First-principles data

r2SCAN+D3(BJ) gives C8H18N2O4 (C2/m) (at 1.5 GPa) a ΔV/V_0 of -7.690 %.
DFT-HSE06 predicts that Hf3TiO8 (R-3m) (at 8 GPa) has a ΔV/V_0 of -2.674 %.